r2SCAN predicts that Ga9In2Zn (No. 123) has a mean Bader atomic volume of zinc of 14.9 Å³, a mean Bader atomic volume of indium of 24.1 Å³ and a mean Bader atomic volume of gallium of 18.9 Å³. r2SCAN+rVV10 predicts that HfPS5Tl (No. 2) has a ΔE_hull of 0.0 meV/atom, an E_coh of 4.44 eV/atom, a D_calc of 4.78 g cm⁻³ and a heat of formation with spin-orbit effects included of -0.919 eV/atom. r2SCAN gives AgMg6Pt2 (No. 164) a N(EF) including spin-orbit coupling of 0.35 per eV per atom. r2SCAN gives Au2KO4 (No. 88) a calculated band gap in the semiconducting spin channel of 2.17 eV. r2SCAN gives CaIn6Pd4 (No. 187) a bulk resistivity times mean free path along the axis where the product is largest of 20.0 ×10⁻¹⁶ Ω m². r2SCAN+rVV10 gives CaCl4CsLi (No. 11) a density-of-states mass of conduction electrons of 0.53 m0, a conduction-band effective DOS at 300 K of 9.6e+18 cm^-3, an energy separation between the two lowest conduction bands of 0.64 eV, a hole effective mass of 2.5 m0, a hole DOS mass mdh of 4.9 m0 and a NV (300 K) of 2.7e+20 cm^-3. r2SCAN gives Au4Ga3Sn (Pmm2) a N(EF) including spin-orbit coupling of 0.28 per eV per atom. r2SCAN gives Bi2Ca2O2S3 (No. 12) an elastic modulus c44 of 25.4 GPa, an elastic modulus c55 of 10.4 GPa, an elastic modulus c66 of 42.6 GPa, an elastic modulus c15 of 18.0 GPa, an elastic modulus c25 of 9.7 GPa and an elastic modulus c35 of 8.9 GPa.